Calculated properties

HSEsol gives Si2Sb2TeS5 (P1) (remark: doubtful: it includes the strain energy of another functional's geometry) a mixing energy relative to SiSbTe3 and SiSbS3 in the R-3 structure of 3.956 meV per atom.